Computed values

Task: estimate the r2SCAN+rVV10 result for Rb2LiGeBr5 (Cmc21).
Answer: electron mass (along a) 0.28 m_e and electron mass (along c) 1.9 m_e

Task: estimate the r2SCAN result for monoclinic ordered Sc2Hf0.5Zr0.5 (C2/c, monoclinic).
Answer: resistivity times mean free path along worst axis 34.6 ×10⁻¹⁶ Ω m² and spin polarisation of current -3 %

Task: estimate the r2SCAN result for monoclinic La3Ni2Sn4 (C2/m, monoclinic).
Answer: mean interband ε2 from 800 to 2500 nm 26

Q: What does r2SCAN give for Cr2TiTe4 (Cm)?
A: The site moments (Ti) is 0.92 μB.

Q: What does r2SCAN give for Na2YCdF8 (Pmmm)?
A: The formation energy is -3.1 eV per atom.

Task: estimate the r2SCAN result for orthorhombic SrCuGe2 (Cmcm, orthorhombic).
Answer: bulk modulus 67 GPa

Task: estimate the HSE06 result for Fr4CaMg3F12 (R-3m).
Answer: calculated least direct gap 8.47 eV, calculated band gap with spin-orbit coupling 7.95 eV and calculated least direct gap with spin-orbit coupling 7.95 eV

Task: estimate the r2SCAN+rVV10 result for orthorhombic Sr5Bi2Sb2 (Cmce, orthorhombic).
Answer: elastic constant (C11) 66.8 GPa, elastic constant (C12) 15.8 GPa, elastic constant (C13) 15.7 GPa, elastic constant (C22) 67.6 GPa, elastic constant (C23) 22.8 GPa and elastic constant (C33) 66.8 GPa

Q: What does r2SCAN give for orthorhombic Ca2LaPt (Pnma, orthorhombic)?
A: The states at the Fermi level is 0.89 per eV per atom.

Task: estimate the r2SCAN result for TlCrTeO6 (P-31c).
Answer: electrons per atom (filled shells, Tl 6s) 0.8, band centre from the valence band top (filled shells, Tl 6s) -6.54 eV, electrons per atom (filled shells, Tl 6p) 0.7, band centre from the valence band top (filled shells, Tl 6p) -4.74 eV, electrons per atom (filled shells, Cr 3d) 4.1 and band centre from the valence band top (filled shells, Cr 3d) -1.95 eV

Task: estimate the r2SCAN result for Na2CdO2 (P21/c).
Answer: volume 15 Å³ per atom

Task: estimate the r2SCAN result for hexagonal BaLuSi4N7 (P6_3mc, hexagonal).
Answer: electrons per atom (filled shells, Si 3p) 1.1, band centre from the valence band top (filled shells, Si 3p) -4.92 eV, electrons per atom (filled shells, N 2p) 4.5 and band centre from the valence band top (filled shells, N 2p) -3.27 eV

Task: estimate the r2SCAN result for tetragonal Na2PdIn8 (P4/mmm, tetragonal).
Answer: interband ε2 (3 eV) 4.7 and interband ε2 (5 eV) 3.2

Q: What does r2SCAN+rVV10 give for monoclinic C8H8BF2LiN2O4 (P2_1/m, monoclinic)?
A: The gap slope with pressure is -30.8 meV/GPa, the calculated gap slope with log volume is 0.49 eV, the calculated least direct gap slope with log volume is 0.64 eV and the hydrostatic bulk modulus is 16.1 GPa.

Task: estimate the r2SCAN result for YFe2B2 (I4/mmm).
Answer: field gradient Vzz (Y) -7.68 ×10²¹ V/m², field gradient's asymmetry (Y) 0.00, field gradient Vzz (Fe) -0.90 ×10²¹ V/m², field gradient's asymmetry (Fe) 0.00, field gradient Vzz (B) 0.83 ×10²¹ V/m² and field gradient's asymmetry (B) 0.00

Task: estimate the r2SCAN result for hexagonal Hf3Zr3GeSb2 (P-62m, hexagonal).
Answer: quadrupole coupling size (Zr) 3.87 MHz, highest NQR line (Zr) 1.16 MHz, field gradient Vzz (Ge) -8.49 ×10²¹ V/m², field gradient's asymmetry (Ge) 0.00, quadrupole coupling size (Ge) 40.3 MHz and highest NQR line (Ge) 6.71 MHz